DFT results

SrCa2Ga4 (space group Immm) by DFT (PBEsol) => calculated band gap 0.00 eV
Ti2CoPd2Si4 (space group No. 164), [11-20] axis strained uniaxially by +0.8% by hybrid DFT (HSE06) => calculated band gap 0.00 eV
HfAuMn (space group No. 107), lattice fixed to that of HfPdMn by hybrid DFT (HSE06) => calculated band gap 0.00 eV
Al2B3P4As (space group No. 160), -1% equibiaxial strain in (0001) by TASK => calculated band gap 0.88 eV
NaNCO (space group No. 160) by WC => calculated band gap 4.53 eV
Sc6AlGaO2 (space group Fmmm), -1.5% uniaxial strain along [010] by hybrid DFT (HSE06) => calculated band gap 0.00 eV
Sr2FeO3H (space group No. 71) by hybrid DFT (HSE06) (remark: doubtful) => calculated band gap 0.82 eV
C6H9N3S2 (space group No. 4), -1.2% equibiaxial strain in (001) by HSE12 => calculated band gap 3.16 eV